Simulation summary

r2SCAN predicts that the (010) surface of orthorhombic yttrium iron nickel germanide Y2FeNiGe4 in No. 38 (10.2 Å thick film) has a mean nearest-neighbour (NN) spacing of 2.512 Å, a vertical distance between the film's topmost and bottommost nuclei of 9.048 Å and a minimum nearest-neighbour distance of 2.259 Å.

PBEsol gives the (100) surface of tetragonal Fe4Pt4Ni intermetallic in No. 139 (8.1 Å thick film) a mean nearest-neighbour (NN) spacing of 2.540 Å, a vertical distance between the film's topmost and bottommost nuclei of 6.627 Å and a minimum nearest-neighbour distance of 2.432 Å.

r2SCAN predicts that the (100) surface of monoclinic MnPt2Cu6 intermetallic in No. 12 (10.5 Å thick film) (remark: not the ground state) has a mean nearest-neighbour (NN) spacing of 2.541 Å, a vertical distance between the film's topmost and bottommost nuclei of 9.777 Å and a minimum nearest-neighbour distance of 2.515 Å.

r2SCAN+rVV10 predicts that a two-dimensional (2D) nanosheet of monoclinic SnSbTe3 in No. 11 (2 ML) has a mean nearest-neighbour (NN) spacing of 2.994 Å, a distance between the outermost atomic planes of 17.92 Å and a mean layer spacing of 10.51 Å.